Computed values

## LiNaGe2Si2N6 (Cm, no. 8)
optB88-vdW results
remark: doubtful: it includes the strain energy of another functional's geometry
alloy formation enthalpy from the Cm parent compounds NaGeSiN3 and LiGeSiN3: 35.09 meV/atom